4H-carborundum, Cu on the Si site, 4H, Si(h) site, neutral charge state, 3 unpaired electrons
functional: r²SCAN
on-site IFC of Cu (softest axis): 10.3 eV/Å²
on-site force constant of Cu along the intermediate principal axis: 10.8 eV/Å²
on-site force constant of Cu along the stiffest direction: 10.8 eV/Å²

reaction Ru(C2H5)Cp(CO)2* + O* → Ru(cyclo[CCHCHCHCH])(C2H5)(CO)2* + OH* on Ru(10-11)
functional: harmonic transition-state theory on r2SCAN+rVV10//rev-vdW-DF2
remark: the same calculation in rev-vdW-DF2 missed its lab check on barriers; a lower minimum lies just before the saddle
common logarithm of the rate constant of the forward reaction in s⁻¹ per site, at 200 °C and unit coverages: 7.0
common logarithm of the rate constant of the forward reaction in s⁻¹ per site, at 300 °C and unit coverages: 8.1
common logarithm of the rate constant of the forward reaction in s⁻¹ per site, at 400 °C and unit coverages: 8.9

the gas-phase dissociative ionization e⁻ + Rh(EtCp)(CO) → Rh(EtCp) + CO⁺ + 2 e⁻
functional: B2GP-PLYP-D3(BJ)//ωB97X-D3(BJ)
remark: not checked against measurements; a ground state's spin is unsure
thermochemical threshold at 0 K: 16.45 eV

dicobalt hexacarbonyl tert-butylacetylene adsorbed on a free monolayer of WSe2, coverage 0.66 per nm², intact
functional: r2SCAN+rVV10
remark: not checked against measurements
adsorption energy, negative when adsorption is favourable: -0.78 eV

tantalum at the coincidence-lattice interface between Ru(0001) and the Si-terminated (111) face of cubic 3C-SiC, one impurity atom per 0.76 nm², near-coincidence match of 4:3 surface cells, in-plane rotation 30°, misfit accommodated by straining SiC 1.4% and 1.4%
functional: RPBE
remark: the same calculation in r2SCAN missed its lab check; an idealized interface, with no sites tried inside the SiC; a lower, rearranged form on a fracture surface isn't counted; includes a transfer of charge that parted faces wouldn't have
ΔW_sep per solute atom (Rice-Wang), solute on the SiC fracture surface, negative for embrittlement: 2.77 eV

step Al(acac)(CH₃)₂_ads → Al(CH₃)₂_ads + acac_ads on the Al/Rh-terminated RhAl(110) slab, acac: acetylacetonate
functional: harmonic transition-state theory on r2SCAN+rVV10//rev-vdW-DF2
remark: the same calculation in rev-vdW-DF2 missed its lab check on barriers; only an estimate, as no saddle converged
log10 of the forward rate constant in s⁻¹ at 200 °C: 1.3
log10 of the forward rate constant in s⁻¹ at 300 °C: 3.8
log10 of the forward rate constant in s⁻¹ at 400 °C: 5.6
lg(k_rev/s⁻¹) at 300 °C, site-normalised, unit coverages: 8.8
log10 of the fraction of gas-phase collisions with the surface that lead to reaction at 300 °C: -1.3

gaseous ZrCpBr3⁻, doublet, anion of: tribromo(cyclopentadienyl)zirconium
functional: ωB97X-D3(BJ)
shortest central atom–ligand distance d(Zr–C): 2.379 Å
longest centre–ligand distance r_max(Zr–C): 2.536 Å
shortest central atom–ligand distance d(Zr–Br): 2.594 Å
longest centre–ligand distance r_max(Zr–Br): 2.620 Å
θ_min(Br–Zr–Br): 98 °
maximum Br-Zr-Br angle: 104 °

TiSi2 (Fddd), W on Ti's site, rich limits set by the pure elements or spontaneous vacancies, ignoring other compounds
functional: optB86b-vdW on r2SCAN geometries
remark: not checked against measurements
solution energy of W under Ti-rich conditions, relative to bulk W: 0.58 eV
solution energy of W under Si-rich conditions, relative to bulk W: -1.07 eV